Calculated properties

## Mg6In2Ga (C2/m)
DFT (r2SCAN) results
In 5s orbital occupancy per atom: 1.7
centroid of the occupied In 5s PDOS (E_F = 0): -5.53 eV
In 5p orbital occupancy per atom: 3.2
centroid of the occupied In 5p PDOS (E_F = 0): -2.72 eV
Ga 4s orbital occupancy per atom: 1.7
centroid of the occupied Ga 4s PDOS (E_F = 0): -5.87 eV

## AuScS2 (P2/c)
DFT (r2SCAN) results
Au 5d orbital occupancy per atom: 9.6
DOS-weighted average of E − E_VBM over occupied Au 5d states: -2.86 eV
Sc 3d orbital occupancy per atom: 1.6
S 3p orbital occupancy per atom: 4.8
DOS-weighted average of E − E_VBM over occupied S 3p states: -2.96 eV

## patronite S₄V
r2SCAN+rVV10 results
mean V Bader volume: 8.8 Å^3
mean S Bader volume: 24.1 Å^3

## AgSe₂Y (No. 8)
DFT (r2SCAN) results
Ag–Se nearest-neighbor distance: 2.68 Å
Y–Se nearest-neighbor distance: 2.82 Å

## Ge₃La₂PPt₄ (No. 6)
DFT (r2SCAN) results
product of resistivity and electron mean free path along the least favourable axis: 24.3 ×10⁻¹⁶ Ω m²

## Ag₄Br₂Cl₂F (No. 12)
r2SCAN+rVV10 results
bare plasma frequency ω_pl: 1.22 eV
Fermi velocity v_F (rms): 1.32 ×10⁵ m/s
ρ_0 × λ: 49.6 ×10⁻¹⁶ Ω m²
ω_p,min: 0.81 eV
largest principal value of ω_p: 1.54 eV
ρ_0λ along the best axis: 36.5 ×10⁻¹⁶ Ω m²

## Ca₂PtRhZn (No. 44)
DFT (r2SCAN) results
Im ε_inter at ħω = 0.5 eV: 33
Im ε_inter at ħω = 0.75 eV: 29
Im ε_inter at ħω = 1 eV: 19
Im ε_inter at ħω = 1.25 eV: 15
Im ε_inter at ħω = 1.5 eV: 16
Im ε_inter at ħω = 2 eV: 12

## AuBaCaSr₂ (No. 123)
DFT (r2SCAN) results
number of electrons outside the atoms per formula unit: 0.16

## X2-Lu₂O₅Si
DFT (r2SCAN) results
ratio of bulk to shear moduli (K/G): 1.62
speed of sound (longitudinal): 5.20 km/s
speed of sound (transverse waves): 3.03 km/s
Debye sound velocity v_D: 3.36 km/s
Debye temperature T_D: 428 K
minimum phonon thermal conductivity: 1.1 W m-1 K-1

## tellurite (O₂Te)
r2SCAN+rVV10 results
elastic stiffness constant C44: 28.3 GPa
elastic stiffness constant C55: 12.0 GPa
elastic stiffness constant C66: 44.4 GPa

## Tl2PrYSe4 (P2/m)
r2SCAN+rVV10 results
conduction-band density-of-states effective mass: 1.2 m₀
electron effective density of states (Nc) at 300 K: 3.2e+19 cm^-3
CB1–CB2 separation: 0.12 eV
hole eff. mass: 0.28 m₀
m*_DOS,h: 0.29 m₀
effective density of states in the valence band at 300 K: 4e+18 cm^-3

## AtBr₃Eu₂ (No. 186)
r2SCAN+rVV10 results
magnetic moment per atom: 2.3 μB/atom

## C₁₀H₂₈Cl₂N₂O₂S₂ (No. 2)
r2SCAN+rVV10 results
elastic stiffness constant C45: -1.4 GPa
elastic stiffness constant C46: 0.4 GPa
elastic stiffness constant C56: 1.6 GPa

## La₅MgZn₄ (No. 123)
DFT (r2SCAN) results
absorption cross section per particle volume (C_abs/V) for a small sphere immersed in water, 400 to 700 nm: 19 μm²/μm³
absorption cross section per particle volume (C_abs/V) for a small sphere immersed in water, 700 to 1350 nm: 4.8 μm²/μm³

## MoO₇Te₂ (No. 14)
DFT (r2SCAN) results
K_0: 29 GPa

## AuIn₃Sr₄ (No. 123)
DFT (r2SCAN) results
DOS at E_F with SOC: 0.55 per eV per atom

## Co₅Pt₂Rh (No. 107)
DFT (r2SCAN) results
product of resistivity and electron mean free path along the least favourable axis: 12.9 ×10⁻¹⁶ Ω m²
degree of spin polarization of the current: 66 %

## BaAu10Sb (Pmmm), 121Sb Mössbauer spectrum
DFT (r2SCAN) results
isomer shift (IS) at the Sb site relative to InSb: -4.84 mm/s
eQV_zz(Sb): 6.74 mm/s
electric field gradient V_zz at Sb: -15.4 ×10²¹ V/m²
quadrupole asymmetry parameter for antimony: 0.37

## GdS₃Tl₃ (No. 11)
r2SCAN+rVV10 results
Gd–S nearest-neighbor distance: 2.74 Å
Tl–S nearest-neighbor distance: 2.91 Å

## Ni₃Sb₂Se₂ (No. 12)
DFT (r2SCAN) results
mean Ni Bader volume: 12.3 Å^3
mean Sb Bader volume: 23.2 Å^3
mean Se Bader volume: 22.6 Å^3

## Pd₄PtSc (No. 65)
DFT (r2SCAN) results
electronic DOS at the Fermi energy: 0.89 per eV per atom

## Br₆PuRbY (No. 163)
r2SCAN+rVV10 results
ab-plane hole mass: 38 m₀

## Cr₃I₇Te (No. 156)
r2SCAN+U+rVV10 results
I 5p orbital occupancy per atom: 5.3
DOS-weighted average of E − E_VBM over occupied I 5p states: -2.33 eV

## Al₂Cl₈InRb (No. 148)
r2SCAN+rVV10 results
calculated band gap E_g: 4.5 eV

## La₃NpS₈Tl₃ (No. 166)
r2SCAN+rVV10 shifted to the HSE06 gap results
long-wavelength refractive index: 2.40
ion-clamped dielectric constant: 5.77
real refractive index (589 nm): 2.56
zero-frequency electronic birefringence Δn(0): 0.044
birefringence Δn at 589 nm: 0.063
direct absorption edge (α = 1 μm⁻¹): 2.99 eV

## MoPd₂Pt (No. 139)
DFT (r2SCAN) results
shear modulus G: 105 GPa
E-modulus: 276 GPa
Poisson coefficient: 0.32
density ρ: 14 g cm⁻³
inverse volume compressibility: 249 GPa
universal anisotropy index A^U: 0.59

## ZrTiAs2 (P-6m2)
DFT (r2SCAN) results
color coordinate L*: 73
CIELAB a*: 2
colour coordinate b*: 3
C* value in CIELAB color space: 3

## C8H6BrNS (P212121)
r2SCAN+rVV10 shifted to the HSE06 gap results
direct absorption edge (α = 1 μm⁻¹): 2.99 eV
calculated absorption edge offset above E_g: 0.00 eV
direct absorption edge (α = 10 μm⁻¹): 3.01 eV
direct-transition absorption coefficient α(589 nm): 0.00 per μm
ideal solar cell efficiency for a 0.5 μm thick absorber with direct absorption only: 4.6 %

## KFe(SeO4)2 (C2/m)
r2SCAN+U results
mean K Bader volume: 20.3 Å^3
mean Fe Bader volume: 7.5 Å^3
mean Se Bader volume: 8.4 Å^3
mean O Bader volume: 16.2 Å^3

## Br₆ErRbSr (No. 163)
r2SCAN+rVV10 results
conduction-band density-of-states effective mass: 7.8 m₀
electron effective density of states (Nc) at 300 K: 5.5e+20 cm^-3
CB1–CB2 separation: 0.00 eV
hole eff. mass: 5.1 m₀
m*_DOS,h: 11 m₀
effective density of states in the valence band at 300 K: 9e+20 cm^-3

## HfO₇Si₂V (No. 5)
r2SCAN+U shifted to the HSE06 gap results
refractive index n for 589 nm light polarised at 4° to the c axis: 1.78
index of refraction along b at a wavelength of 589 nm: 1.84
refractive index (589 nm, nearly ⊥ bc plane): 1.84

## KNb₁₃O₃₃ (No. 12)
r2SCAN with spin–orbit coupling results
r2SCAN band gap with spin-orbit coupling: 2.29 eV